PBE run on AlCuAg2 [Pmm2], lattice fixed to that of Ag2CuSn finished: electronic DOS in a window of about ±0.2 eV centered on the Fermi energy = 0.350 states/eV per atom